Calculated properties

According to r2SCAN+rVV10, a lone HCl molecule on free-standing monolayer h-BN with a 13-atom three-ring hole centred on one B, each of its 9 rim atoms carrying one H (at the bottom of the physisorption potential well) has a largest displacement of an atom of the sheet of 0.25 Å and a net spin moment of 0.00 μB.